Computed values

Task: estimate the DFT-PBEsol result for a (101)-oriented tetragonal Hf3Si2 surface [P4/mbm] (8.0 Å film).
Answer: near-Fermi-level density of states (DOS, window half-width ≈ 0.2 eV) 0.811 states/eV per atom